Relaxed structures from a DFT study of the reaction O-H* + (O)2Zr(C5H5)(NMe2)* → (O)3Zr(C5H5)* + HNMe2 (later ligand exchange; following O-H* + ZrCp(NMe2)3 → O-Zr(C5H5)(NMe2)2* + HNMe2 and then O-H* + O-Zr(C5H5)(NMe2)2* → (O)2Zr(C5H5)(NMe2)* + HNMe2; the grafted Zr is bonded to three O of the surface) on hydroxylated monoclinic HfO2(001), with 7.6 bridging OH per nm²

They can include metastable forms, forms that only their symmetry keeps from distorting, and reference structures, such as a clean host or a free molecule. Many lattices were held, and may come from another functional. Learned potentials proposed many of the starting structures, and made any amorphous part.

A slab (7 C, 25 H, 32 Hf, 1 N, 72 O and 1 Zr atoms), relaxed in r2SCAN+rVV10 with the first 36 atoms held:
138
Lattice="10.179 0 0 0 10.3684 0 0 0 27.5" pbc="T T F"
H 3.292 1.962 6
H 8.381 1.962 6.001
H 3.289 7.146 6
H 8.379 7.145 6
O 3.831 1.323 6.473
O 8.92 1.324 6.473
O 3.829 6.508 6.472
O 8.919 6.507 6.472
H 0.565 0.193 6.641
H 5.654 0.192 6.641
H 0.564 5.377 6.64
H 5.653 5.374 6.643
O 4.339 3.886 6.775
O 9.429 3.885 6.775
O 4.34 9.07 6.774
O 9.429 9.07 6.774
O 1.188 0.791 7.1
O 6.277 0.791 7.099
O 1.187 5.975 7.099
O 6.276 5.973 7.1
Hf 2.993 4.966 7.691
Hf 8.083 4.966 7.691
Hf 2.994 10.15 7.691
Hf 8.083 10.15 7.691
Hf 5.069 2.406 7.925
Hf 10.158 2.406 7.924
Hf 5.069 7.59 7.924
Hf 10.158 7.59 7.924
O 1.733 3.438 8.218
O 6.823 3.437 8.218
O 1.733 8.621 8.218
O 6.823 8.621 8.218
O 3.591 1.225 9.029
O 8.681 1.225 9.029
O 3.592 6.409 9.028
O 8.681 6.409 9.028
O 4.034 3.887 9.306
O 9.123 3.886 9.306
O 4.035 9.073 9.304
O 9.123 9.074 9.307
O 0.808 1.649 9.838
O 5.901 1.646 9.831
O 0.812 6.832 9.833
O 5.901 6.832 9.828
Hf 2.464 2.771 10.195
Hf 7.553 2.771 10.197
Hf 2.465 7.958 10.196
Hf 7.553 7.958 10.195
Hf 4.697 5.401 10.649
Hf 9.789 5.397 10.647
Hf 4.693 0.217 10.652
Hf 9.784 0.217 10.658
O 1.3 4.26 10.937
O 6.389 4.261 10.936
O 1.296 9.451 10.934
O 6.388 9.452 10.938
O 3.126 1.328 11.594
O 8.21 1.328 11.607
O 3.125 6.508 11.595
O 8.221 6.508 11.585
O 3.62 3.838 11.866
O 8.712 3.832 11.866
O 3.62 9.021 11.855
O 8.705 9.019 11.861
O 5.446 0.906 12.531
O 0.353 6.067 12.528
O 5.453 6.088 12.512
O 0.34 0.887 12.551
Hf 2.05 4.941 12.811
Hf 7.152 4.963 12.799
Hf 2.053 10.127 12.811
Hf 7.142 10.139 12.804
Hf 4.269 2.399 13.265
Hf 9.366 2.403 13.281
Hf 4.278 7.574 13.26
Hf 9.381 7.577 13.258
O 0.864 3.48 13.612
O 5.944 3.518 13.618
O 0.871 8.67 13.602
O 5.952 8.693 13.602
O 7.803 6.473 14.147
O 2.708 1.273 14.159
O 7.783 1.282 14.201
O 2.698 6.461 14.159
O 3.162 3.944 14.426
O 8.252 3.964 14.419
O 3.174 9.121 14.4
O 8.28 9.129 14.411
O 4.984 6.925 15.221
O 4.988 1.794 15.259
O 10.043 1.784 15.313
O 10.075 6.955 15.256
Hf 1.673 2.751 15.541
Hf 6.733 2.809 15.496
Hf 1.686 7.932 15.538
Hf 6.727 7.997 15.521
Hf 3.783 0.173 15.761
Hf 8.826 0.166 15.766
Hf 3.731 5.399 15.778
Hf 8.806 5.439 15.777
O 0.461 4.398 16.309
O 5.578 4.42 16.325
O 0.472 9.615 16.255
O 5.568 9.574 16.299
H 1.12 10.247 16.643
O 2.422 1.286 16.7
H 1.089 5.046 16.707
H 6.206 5.107 16.671
O 2.33 6.418 16.695
O 7.388 6.453 16.68
O 7.37 1.274 16.76
O 2.891 9.016 16.901
O 2.923 3.834 16.984
O 8.026 3.822 16.964
O 7.953 9.071 16.977
H 8.714 3.205 17.237
H 3.474 3.153 17.381
H 3.433 8.969 17.723
Zr 6.656 10.153 18.074
H 4.478 7.354 18.408
H 6.159 7.838 18.517
H 9.686 0.804 18.694
N 4.768 9.437 18.885
C 5.153 8.034 18.959
C 8.797 0.599 19.28
H 7.735 2.563 19.308
C 7.787 1.529 19.626
H 9.023 8.804 19.749
H 3.678 0.537 19.9
C 8.464 9.723 19.861
H 5.224 7.673 19.995
H 2.974 9.294 20.002
C 3.928 9.845 19.993
C 6.83 0.86 20.413
C 7.247 9.881 20.558
H 5.934 1.296 20.833
H 4.401 9.685 20.978
H 6.726 9.11 21.108

A slab (7 C, 25 H, 32 Hf, 1 N, 72 O and 1 Zr atoms), relaxed in r2SCAN+rVV10 with the first 36 atoms held:
138
Lattice="10.179 0 0 0 10.3684 0 0 0 27.5" pbc="T T F"
H 3.292 1.962 6
H 8.381 1.962 6.001
H 3.289 7.146 6
H 8.379 7.145 6
O 3.831 1.323 6.473
O 8.92 1.324 6.473
O 3.829 6.508 6.472
O 8.919 6.507 6.472
H 0.565 0.193 6.641
H 5.654 0.192 6.641
H 0.564 5.377 6.64
H 5.653 5.374 6.643
O 4.339 3.886 6.775
O 9.429 3.885 6.775
O 4.34 9.07 6.774
O 9.429 9.07 6.774
O 1.188 0.791 7.1
O 6.277 0.791 7.099
O 1.187 5.975 7.099
O 6.276 5.973 7.1
Hf 2.993 4.966 7.691
Hf 8.083 4.966 7.691
Hf 2.994 10.15 7.691
Hf 8.083 10.15 7.691
Hf 5.069 2.406 7.925
Hf 10.158 2.406 7.924
Hf 5.069 7.59 7.924
Hf 10.158 7.59 7.924
O 1.733 3.438 8.218
O 6.823 3.437 8.218
O 1.733 8.621 8.218
O 6.823 8.621 8.218
O 3.591 1.225 9.029
O 8.681 1.225 9.029
O 3.592 6.409 9.028
O 8.681 6.409 9.028
O 4.033 3.885 9.305
O 9.124 3.887 9.303
O 4.037 9.073 9.295
O 9.121 9.072 9.308
O 0.81 1.644 9.833
O 5.903 1.645 9.826
O 0.814 6.828 9.824
O 5.902 6.83 9.827
Hf 2.463 2.771 10.195
Hf 7.553 2.771 10.192
Hf 2.466 7.957 10.188
Hf 7.554 7.954 10.197
Hf 4.695 0.216 10.646
Hf 4.697 5.398 10.646
Hf 9.791 5.402 10.645
Hf 9.78 0.217 10.656
O 1.3 4.26 10.936
O 6.389 4.259 10.933
O 1.285 9.44 10.935
O 6.389 9.449 10.938
O 3.126 1.326 11.593
O 8.206 1.329 11.603
O 3.127 6.507 11.588
O 8.222 6.505 11.586
O 3.619 9.019 11.828
O 3.621 3.833 11.868
O 8.713 3.835 11.859
O 8.705 9.021 11.873
O 0.341 0.902 12.536
O 5.444 0.904 12.525
O 0.365 6.087 12.519
O 5.456 6.087 12.508
Hf 2.055 4.943 12.809
Hf 7.153 4.967 12.791
Hf 2.051 10.131 12.796
Hf 7.141 10.141 12.801
Hf 4.272 7.578 13.241
Hf 4.263 2.386 13.276
Hf 9.367 2.411 13.269
Hf 9.401 7.582 13.279
O 0.854 3.497 13.612
O 5.941 3.514 13.611
O 0.853 8.717 13.638
O 5.951 8.698 13.608
O 7.793 6.485 14.148
O 2.683 1.271 14.163
O 7.786 1.288 14.195
O 2.714 6.46 14.151
O 3.192 9.115 14.338
O 3.16 3.938 14.426
O 8.25 3.973 14.409
O 8.267 9.134 14.433
O 4.988 6.933 15.219
O 4.993 1.773 15.259
O 10.041 1.784 15.3
O 10.07 6.956 15.261
Hf 1.673 2.763 15.544
Hf 6.718 2.807 15.475
Hf 6.724 7.976 15.504
Hf 1.727 7.975 15.569
Hf 3.714 0.128 15.77
Hf 8.846 0.179 15.754
Hf 3.727 5.404 15.768
Hf 8.815 5.441 15.77
O 0.456 4.402 16.319
O 5.58 4.421 16.311
O 0.428 9.611 16.317
O 5.548 9.571 16.359
O 2.414 1.323 16.714
H 1.092 5.064 16.689
H 6.212 5.102 16.659
O 2.326 6.4 16.69
O 7.388 6.456 16.678
H 1.102 10.202 16.721
O 7.381 1.256 16.762
O 2.872 9.043 16.847
O 2.934 3.848 16.987
O 8.018 3.811 16.954
O 7.958 9.063 17.026
H 8.709 3.202 17.234
H 3.487 3.144 17.341
H 4.07 8.945 18.023
Zr 6.662 10.131 18.01
H 5.91 7.281 18.336
H 9.582 0.956 18.86
H 4.268 6.894 18.901
N 4.708 8.972 18.858
C 5.124 7.565 19.048
H 7.494 2.585 19.323
C 8.673 0.694 19.39
H 3.437 0.034 19.732
C 7.582 1.557 19.651
H 9.003 8.916 19.875
C 8.379 9.797 19.941
H 2.972 8.724 20.046
C 3.825 9.405 19.952
H 5.519 7.417 20.056
C 6.604 0.82 20.351
C 7.099 9.868 20.531
H 5.652 1.198 20.702
H 4.365 9.429 20.902
H 6.599 9.066 21.055

A slab (5 C, 18 H, 32 Hf, 72 O and 1 Zr atoms), relaxed in r2SCAN+rVV10 with the first 36 atoms held:
128
Lattice="10.179 0 0 0 10.3684 0 0 0 27.5" pbc="T T F"
H 3.292 1.962 6
H 8.381 1.962 6.001
H 3.289 7.146 6
H 8.379 7.145 6
O 3.831 1.323 6.473
O 8.92 1.324 6.473
O 3.829 6.508 6.472
O 8.919 6.507 6.472
H 0.565 0.193 6.641
H 5.654 0.192 6.641
H 0.564 5.377 6.64
H 5.653 5.374 6.643
O 4.339 3.886 6.775
O 9.429 3.885 6.775
O 4.34 9.07 6.774
O 9.429 9.07 6.774
O 1.188 0.791 7.1
O 6.277 0.791 7.099
O 1.187 5.975 7.099
O 6.276 5.973 7.1
Hf 2.993 4.966 7.691
Hf 8.083 4.966 7.691
Hf 2.994 10.15 7.691
Hf 8.083 10.15 7.691
Hf 5.069 2.406 7.925
Hf 10.158 2.406 7.924
Hf 5.069 7.59 7.924
Hf 10.158 7.59 7.924
O 1.733 3.438 8.218
O 6.823 3.437 8.218
O 1.733 8.621 8.218
O 6.823 8.621 8.218
O 3.591 1.225 9.029
O 8.681 1.225 9.029
O 3.592 6.409 9.028
O 8.681 6.409 9.028
O 4.036 3.886 9.3
O 9.119 3.88 9.305
O 4.026 9.065 9.329
O 9.129 9.075 9.306
O 0.814 1.647 9.832
O 5.91 1.626 9.814
O 0.811 6.835 9.829
O 5.914 6.82 9.802
Hf 2.468 2.772 10.189
Hf 7.55 2.766 10.196
Hf 2.449 7.966 10.215
Hf 7.549 7.962 10.185
Hf 4.693 5.421 10.64
Hf 9.788 5.39 10.639
Hf 4.694 0.22 10.66
Hf 9.809 0.212 10.661
O 1.296 4.251 10.929
O 6.371 4.254 10.934
O 6.362 9.417 10.965
O 1.329 9.473 10.959
O 3.129 1.338 11.613
O 8.234 1.326 11.606
O 3.123 6.527 11.598
O 8.221 6.514 11.575
O 3.623 3.859 11.845
O 8.698 9.027 11.846
O 8.697 3.837 11.869
O 3.625 9.057 11.961
O 5.492 0.956 12.469
O 0.359 6.065 12.493
O 5.468 6.152 12.476
O 0.372 0.892 12.554
Hf 2.059 4.956 12.794
Hf 7.127 4.957 12.793
Hf 7.142 10.136 12.815
Hf 2.081 10.149 12.895
Hf 4.285 2.41 13.227
Hf 9.347 7.55 13.207
Hf 9.35 2.374 13.268
Hf 4.287 7.581 13.32
O 0.878 8.645 13.536
O 0.837 3.512 13.62
O 5.935 3.554 13.633
O 5.912 8.773 13.7
O 7.789 6.442 14.134
O 7.802 1.246 14.204
O 2.749 1.336 14.208
O 2.692 6.451 14.157
O 8.248 3.925 14.43
O 3.16 3.967 14.404
O 8.312 9.074 14.39
O 3.133 9.142 14.663
O 5.116 1.687 15.076
O 10.078 6.861 15.148
O 10.073 1.752 15.244
O 5.046 6.808 15.163
Hf 1.637 2.764 15.452
Hf 6.792 2.789 15.507
Hf 1.554 7.954 15.462
Hf 6.745 7.966 15.557
Hf 8.952 0.051 15.78
Hf 3.711 5.434 15.786
Hf 8.802 5.408 15.765
Hf 3.972 0.342 15.96
O 0.472 4.389 16.315
O 5.538 4.352 16.315
O 0.523 9.502 16.27
O 5.337 9.242 16.468
H 1.462 0.371 16.622
O 2.154 1.1 16.71
O 7.452 6.459 16.691
O 2.499 6.694 16.722
O 7.574 1.322 16.798
H 6.153 4.977 16.756
O 2.91 3.732 16.913
H 1.051 4.891 16.911
O 7.827 9.161 16.906
O 8.003 3.849 16.985
H 8.578 3.19 17.386
H 3.464 3.163 17.467
O 4.763 1.062 17.639
Zr 6.416 0.006 17.915
H 9.089 9.897 19.638
H 7.308 7.903 19.69
C 7.099 8.942 19.909
C 8.038 9.997 19.877
C 7.354 0.834 20.166
H 7.793 1.824 20.204
C 5.831 9.496 20.22
H 4.901 8.95 20.309
C 5.991 0.525 20.379
H 5.201 1.234 20.581

A slab (5 C, 18 H, 32 Hf, 72 O and 1 Zr atoms), relaxed in r2SCAN+rVV10 with the first 36 atoms held:
128
Lattice="10.179 0 0 0 10.3684 0 0 0 27.5" pbc="T T F"
H 3.292 1.962 6
H 8.381 1.962 6.001
H 3.289 7.146 6
H 8.379 7.145 6
O 3.831 1.323 6.473
O 8.92 1.324 6.473
O 3.829 6.508 6.472
O 8.919 6.507 6.472
H 0.565 0.193 6.641
H 5.654 0.192 6.641
H 0.564 5.377 6.64
H 5.653 5.374 6.643
O 4.339 3.886 6.775
O 9.429 3.885 6.775
O 4.34 9.07 6.774
O 9.429 9.07 6.774
O 1.188 0.791 7.1
O 6.277 0.791 7.099
O 1.187 5.975 7.099
O 6.276 5.973 7.1
Hf 2.993 4.966 7.691
Hf 8.083 4.966 7.691
Hf 2.994 10.15 7.691
Hf 8.083 10.15 7.691
Hf 5.069 2.406 7.925
Hf 10.158 2.406 7.924
Hf 5.069 7.59 7.924
Hf 10.158 7.59 7.924
O 1.733 3.438 8.218
O 6.823 3.437 8.218
O 1.733 8.621 8.218
O 6.823 8.621 8.218
O 3.591 1.225 9.029
O 8.681 1.225 9.029
O 3.592 6.409 9.028
O 8.681 6.409 9.028
O 4.036 3.887 9.302
O 9.119 3.882 9.307
O 4.026 9.065 9.328
O 9.128 9.074 9.306
O 5.912 1.625 9.811
O 0.812 1.65 9.832
O 0.81 6.836 9.833
O 5.915 6.817 9.8
Hf 2.466 2.773 10.189
Hf 7.549 2.767 10.197
Hf 2.451 7.965 10.217
Hf 7.549 7.96 10.183
Hf 4.691 5.421 10.643
Hf 9.788 5.392 10.643
Hf 4.693 0.221 10.655
Hf 9.807 0.213 10.66
O 1.295 4.253 10.934
O 6.369 4.251 10.94
O 6.36 9.414 10.965
O 1.329 9.473 10.953
O 3.132 1.337 11.597
O 8.231 1.328 11.607
O 3.124 6.526 11.606
O 8.222 6.517 11.576
O 3.619 3.862 11.849
O 8.697 9.027 11.844
O 8.697 3.841 11.871
O 3.627 9.056 11.958
O 5.493 0.959 12.466
O 0.353 6.062 12.512
O 5.475 6.158 12.471
O 0.365 0.887 12.551
Hf 2.049 4.938 12.806
Hf 7.132 4.961 12.796
Hf 7.137 10.136 12.806
Hf 2.082 10.152 12.886
Hf 4.285 2.41 13.224
Hf 9.345 7.561 13.211
Hf 9.359 2.382 13.271
Hf 4.292 7.578 13.317
O 0.877 8.648 13.541
O 0.846 3.494 13.615
O 5.933 3.568 13.641
O 5.909 8.774 13.703
O 7.801 6.444 14.137
O 7.787 1.249 14.205
O 2.751 1.334 14.162
O 2.677 6.453 14.167
O 8.247 3.927 14.436
O 3.165 3.962 14.42
O 8.305 9.087 14.385
O 3.134 9.139 14.662
O 5.095 1.713 15.085
O 10.057 1.749 15.242
O 5.046 6.794 15.152
O 10.07 6.904 15.188
Hf 1.602 7.905 15.434
Hf 1.664 2.709 15.493
Hf 6.768 2.808 15.511
Hf 6.734 7.967 15.566
Hf 8.884 0.109 15.755
Hf 3.717 5.416 15.799
Hf 8.807 5.408 15.771
Hf 3.943 0.359 15.976
O 0.465 4.372 16.309
O 5.534 4.364 16.338
O 0.564 9.562 16.292
O 5.33 9.216 16.498
H 1.209 10.346 16.5
O 2.198 1.107 16.634
O 7.449 6.457 16.691
O 2.527 6.71 16.73
O 7.55 1.326 16.789
H 6.154 4.991 16.772
O 7.844 9.169 16.896
O 2.894 3.776 16.957
O 7.993 3.855 16.99
H 1.03 4.813 16.962
H 8.575 3.195 17.38
H 3.446 3.184 17.487
O 4.791 1.065 17.65
Zr 6.402 10.349 17.926
H 7.286 7.851 19.675
H 9.081 9.834 19.651
C 7.083 8.89 19.903
C 8.029 9.939 19.886
C 7.352 0.777 20.186
H 7.797 1.762 20.238
C 5.818 9.448 20.216
H 4.883 8.907 20.296
C 5.986 0.474 20.393
H 5.2 1.186 20.599

A slab (5 C, 18 H, 32 Hf, 72 O and 1 Zr atoms), relaxed in r2SCAN+rVV10 with the first 36 atoms held:
128
Lattice="10.179 0 0 0 10.3684 0 0 0 27.5" pbc="T T F"
H 3.292 1.962 6
H 8.381 1.962 6.001
H 3.289 7.146 6
H 8.379 7.145 6
O 3.831 1.323 6.473
O 8.92 1.324 6.473
O 3.829 6.508 6.472
O 8.919 6.507 6.472
H 0.565 0.193 6.641
H 5.654 0.192 6.641
H 0.564 5.377 6.64
H 5.653 5.374 6.643
O 4.339 3.886 6.775
O 9.429 3.885 6.775
O 4.34 9.07 6.774
O 9.429 9.07 6.774
O 1.188 0.791 7.1
O 6.277 0.791 7.099
O 1.187 5.975 7.099
O 6.276 5.973 7.1
Hf 2.993 4.966 7.691
Hf 8.083 4.966 7.691
Hf 2.994 10.15 7.691
Hf 8.083 10.15 7.691
Hf 5.069 2.406 7.925
Hf 10.158 2.406 7.924
Hf 5.069 7.59 7.924
Hf 10.158 7.59 7.924
O 1.733 3.438 8.218
O 6.823 3.437 8.218
O 1.733 8.621 8.218
O 6.823 8.621 8.218
O 3.591 1.225 9.029
O 8.681 1.225 9.029
O 3.592 6.409 9.028
O 8.681 6.409 9.028
O 4.034 3.887 9.306
O 9.12 3.879 9.304
O 4.029 9.068 9.327
O 9.127 9.074 9.304
O 5.908 1.633 9.821
O 0.811 1.65 9.832
O 0.812 6.835 9.826
O 5.91 6.823 9.81
Hf 2.466 2.77 10.19
Hf 7.551 2.768 10.198
Hf 2.453 7.964 10.211
Hf 7.548 7.964 10.187
Hf 4.69 5.419 10.643
Hf 9.794 5.389 10.637
Hf 4.696 0.222 10.663
Hf 9.801 0.214 10.656
O 1.303 4.253 10.93
O 6.371 4.252 10.938
O 1.327 9.477 10.941
O 6.37 9.432 10.959
O 3.128 1.34 11.607
O 8.229 1.327 11.607
O 3.128 6.527 11.596
O 8.22 6.509 11.575
O 8.697 9.025 11.842
O 8.7 3.836 11.868
O 3.624 3.855 11.867
O 3.625 9.054 11.946
O 0.364 0.89 12.548
O 5.477 0.946 12.498
O 0.364 6.065 12.486
O 5.466 6.137 12.484
Hf 2.054 4.939 12.812
Hf 7.129 4.952 12.792
Hf 7.15 10.149 12.816
Hf 2.07 10.145 12.866
Hf 4.272 2.41 13.248
Hf 9.346 7.543 13.199
Hf 9.368 2.384 13.279
Hf 4.288 7.579 13.303
O 0.874 8.642 13.516
O 0.844 3.513 13.625
O 5.941 3.531 13.637
O 5.927 8.759 13.669
O 7.78 6.451 14.131
O 2.743 1.301 14.182
O 7.797 1.262 14.21
O 2.701 6.44 14.15
O 8.247 3.937 14.425
O 8.323 9.091 14.39
O 3.169 3.943 14.455
O 3.138 9.134 14.635
O 10.082 6.829 15.129
O 5.075 1.703 15.172
O 5.055 6.843 15.161
O 10.072 1.764 15.252
Hf 1.658 2.769 15.537
Hf 6.788 2.778 15.486
Hf 1.528 7.969 15.455
Hf 6.753 7.972 15.526
Hf 9.017 0.05 15.78
Hf 8.789 5.407 15.769
Hf 3.7 5.487 15.79
Hf 3.836 0.33 15.884
O 5.513 4.345 16.31
O 0.507 9.462 16.252
O 0.416 4.366 16.372
O 5.402 9.326 16.439
O 2.376 1.34 16.716
O 7.438 6.462 16.686
O 2.539 6.796 16.721
O 7.546 1.288 16.818
H 6.13 4.961 16.761
O 7.893 9.109 16.922
O 7.968 3.826 16.977
O 2.832 3.971 17.027
H 0.996 4.822 17.003
H 8.585 3.186 17.345
H 3.451 3.356 17.433
O 4.663 0.859 17.836
Zr 6.546 10.266 17.903
H 4.041 1.295 18.421
H 9.296 10.031 19.491
H 7.648 7.933 19.677
C 8.257 10.073 19.792
C 7.387 8.96 19.894
C 7.518 0.869 20.103
H 7.893 1.885 20.095
C 6.108 9.437 20.265
C 6.19 0.479 20.389
H 5.218 8.837 20.411
H 5.377 1.141 20.653

A slab (5 C, 18 H, 32 Hf, 72 O and 1 Zr atoms), relaxed in r2SCAN+rVV10 with the first 36 atoms held:
128
Lattice="10.179 0 0 0 10.3684 0 0 0 27.5" pbc="T T F"
H 3.292 1.962 6
H 8.381 1.962 6.001
H 3.289 7.146 6
H 8.379 7.145 6
O 3.831 1.323 6.473
O 8.92 1.324 6.473
O 3.829 6.508 6.472
O 8.919 6.507 6.472
H 0.565 0.193 6.641
H 5.654 0.192 6.641
H 0.564 5.377 6.64
H 5.653 5.374 6.643
O 4.339 3.886 6.775
O 9.429 3.885 6.775
O 4.34 9.07 6.774
O 9.429 9.07 6.774
O 1.188 0.791 7.1
O 6.277 0.791 7.099
O 1.187 5.975 7.099
O 6.276 5.973 7.1
Hf 2.993 4.966 7.691
Hf 8.083 4.966 7.691
Hf 2.994 10.15 7.691
Hf 8.083 10.15 7.691
Hf 5.069 2.406 7.925
Hf 10.158 2.406 7.924
Hf 5.069 7.59 7.924
Hf 10.158 7.59 7.924
O 1.733 3.438 8.218
O 6.823 3.437 8.218
O 1.733 8.621 8.218
O 6.823 8.621 8.218
O 3.591 1.225 9.029
O 8.681 1.225 9.029
O 3.592 6.409 9.028
O 8.681 6.409 9.028
O 4.034 3.887 9.306
O 9.121 3.879 9.304
O 4.029 9.068 9.327
O 9.127 9.074 9.304
O 5.907 1.634 9.823
O 0.811 1.651 9.832
O 0.812 6.835 9.826
O 5.91 6.824 9.811
Hf 2.466 2.77 10.191
Hf 7.552 2.768 10.198
Hf 2.453 7.964 10.211
Hf 7.548 7.964 10.187
Hf 4.69 5.418 10.643
Hf 9.794 5.389 10.637
Hf 4.696 0.222 10.664
Hf 9.802 0.213 10.656
O 1.304 4.253 10.93
O 6.372 4.253 10.937
O 1.328 9.478 10.941
O 6.371 9.434 10.958
O 3.128 1.339 11.608
O 8.229 1.326 11.606
O 3.129 6.527 11.596
O 8.221 6.509 11.575
O 8.698 9.024 11.842
O 8.701 3.836 11.867
O 3.624 3.853 11.868
O 3.625 9.054 11.946
O 0.364 0.889 12.548
O 5.475 0.944 12.502
O 0.364 6.064 12.487
O 5.465 6.134 12.485
Hf 2.054 4.939 12.812
Hf 7.13 4.952 12.791
Hf 7.15 10.149 12.816
Hf 2.071 10.145 12.867
Hf 9.347 7.543 13.199
Hf 4.27 2.409 13.25
Hf 9.369 2.384 13.278
Hf 4.289 7.579 13.303
O 0.876 8.64 13.515
O 0.845 3.513 13.623
O 5.941 3.528 13.636
O 5.932 8.754 13.665
O 7.781 6.451 14.13
O 2.742 1.299 14.185
O 7.798 1.263 14.208
O 2.702 6.439 14.151
O 8.248 3.938 14.423
O 8.325 9.091 14.39
O 3.17 3.943 14.456
O 3.14 9.134 14.637
O 10.08 6.831 15.13
O 5.071 1.706 15.184
O 5.055 6.846 15.162
O 10.073 1.764 15.252
Hf 1.659 2.769 15.537
Hf 6.787 2.779 15.484
Hf 1.529 7.968 15.455
Hf 6.755 7.973 15.525
Hf 9.02 0.049 15.779
Hf 8.788 5.407 15.769
Hf 3.702 5.488 15.79
Hf 3.837 0.325 15.892
O 5.516 4.349 16.308
O 0.511 9.463 16.251
O 0.414 4.365 16.371
O 5.419 9.334 16.431
O 2.384 1.35 16.721
O 7.435 6.459 16.687
O 2.539 6.797 16.72
O 7.541 1.287 16.808
H 6.133 4.97 16.752
O 7.902 9.104 16.927
O 7.969 3.823 16.976
O 2.829 3.977 17.027
H 0.995 4.821 17.001
H 8.591 3.182 17.335
H 3.434 3.356 17.444
O 4.641 0.793 17.866
Zr 6.562 10.27 17.906
H 4.045 1.276 18.441
H 9.379 10.01 19.403
C 8.356 10.122 19.738
H 7.645 8.011 19.778
H 8.107 1.961 19.916
C 7.439 9.061 19.941
C 7.687 0.968 20.003
C 6.2 9.623 20.33
C 6.354 0.665 20.357
H 5.584 1.383 20.604
H 5.292 9.077 20.553

A slab (5 C, 18 H, 32 Hf, 72 O and 1 Zr atoms), relaxed in r2SCAN+rVV10 with the first 36 atoms held:
128
Lattice="10.179 0 0 0 10.3684 0 0 0 27.5" pbc="T T F"
H 3.292 1.962 6
H 8.381 1.962 6.001
H 3.289 7.146 6
H 8.379 7.145 6
O 3.831 1.323 6.473
O 8.92 1.324 6.473
O 3.829 6.508 6.472
O 8.919 6.507 6.472
H 0.565 0.193 6.641
H 5.654 0.192 6.641
H 0.564 5.377 6.64
H 5.653 5.374 6.643
O 4.339 3.886 6.775
O 9.429 3.885 6.775
O 4.34 9.07 6.774
O 9.429 9.07 6.774
O 1.188 0.791 7.1
O 6.277 0.791 7.099
O 1.187 5.975 7.099
O 6.276 5.973 7.1
Hf 2.993 4.966 7.691
Hf 8.083 4.966 7.691
Hf 2.994 10.15 7.691
Hf 8.083 10.15 7.691
Hf 5.069 2.406 7.925
Hf 10.158 2.406 7.924
Hf 5.069 7.59 7.924
Hf 10.158 7.59 7.924
O 1.733 3.438 8.218
O 6.823 3.437 8.218
O 1.733 8.621 8.218
O 6.823 8.621 8.218
O 3.591 1.225 9.029
O 8.681 1.225 9.029
O 3.592 6.409 9.028
O 8.681 6.409 9.028
O 4.032 3.885 9.308
O 9.123 3.887 9.305
O 4.037 9.074 9.298
O 9.12 9.072 9.31
O 0.81 1.645 9.837
O 5.904 1.642 9.827
O 0.813 6.83 9.826
O 5.904 6.826 9.828
Hf 2.463 2.77 10.199
Hf 7.552 2.77 10.194
Hf 2.465 7.959 10.19
Hf 7.553 7.955 10.2
Hf 4.696 5.398 10.648
Hf 9.792 5.402 10.646
Hf 4.694 0.218 10.65
Hf 9.781 0.217 10.66
O 1.303 4.262 10.935
O 6.382 4.25 10.944
O 1.286 9.441 10.94
O 6.385 9.448 10.943
O 3.125 1.324 11.602
O 8.205 1.33 11.608
O 3.127 6.506 11.586
O 8.22 6.503 11.59
O 3.618 9.019 11.83
O 3.623 3.825 11.877
O 8.708 3.838 11.86
O 8.702 9.022 11.875
O 0.341 0.903 12.539
O 5.445 0.909 12.531
O 0.368 6.089 12.517
O 5.455 6.09 12.507
Hf 2.058 4.944 12.81
Hf 7.147 4.967 12.792
Hf 2.055 10.133 12.804
Hf 7.137 10.139 12.808
Hf 4.272 7.583 13.244
Hf 4.258 2.376 13.295
Hf 9.362 2.41 13.269
Hf 9.401 7.581 13.278
O 0.845 3.509 13.607
O 5.927 3.522 13.641
O 0.847 8.722 13.637
O 5.953 8.695 13.615
O 2.721 6.459 14.147
O 2.683 1.274 14.179
O 7.771 1.286 14.207
O 7.783 6.486 14.152
O 3.195 9.12 14.342
O 3.158 3.936 14.431
O 8.245 3.977 14.409
O 8.267 9.127 14.436
O 4.999 6.917 15.213
O 10.06 6.952 15.249
O 5.013 1.744 15.312
O 10.037 1.791 15.269
Hf 1.656 2.782 15.546
Hf 6.715 2.827 15.483
Hf 6.737 7.934 15.501
Hf 1.725 7.962 15.566
Hf 8.886 0.174 15.733
Hf 3.642 0.118 15.827
Hf 3.726 5.4 15.775
Hf 8.822 5.435 15.776
O 0.453 4.41 16.332
O 5.576 4.421 16.333
O 0.413 9.596 16.311
O 5.469 9.501 16.364
O 2.311 1.323 16.715
H 1.097 5.084 16.68
H 6.204 5.089 16.703
O 2.301 6.372 16.674
O 7.404 6.461 16.688
H 1.089 10.164 16.745
O 7.507 1.313 16.82
O 2.806 9.036 16.845
O 2.945 3.835 16.985
O 8.003 3.831 16.955
O 7.944 9.105 17.036
H 3.518 3.147 17.334
H 8.65 3.217 17.315
Zr 6.57 10.221 17.82
H 3.545 1 18.543
C 4.46 0.747 19.07
H 5.591 2.677 19.136
C 5.519 1.629 19.403
H 4.162 8.951 19.463
C 4.774 9.835 19.59
C 6.486 0.898 20.131
C 6.025 9.925 20.251
H 7.412 1.291 20.532
H 6.533 9.123 20.772
